Simulation summary

Calculations on Li2TaSbO6 (space group P4/m) with DFT-PBE yield a lowest zone-center optical phonon frequency (negative if imaginary) of -184.1 1/cm, a one-third of the trace of the high-frequency dielectric tensor of 4.593, a n<sub>∞</sub> (orientational average) of 2.143 and a linear birefringence (e-ray index minus o-ray index) of 0.008.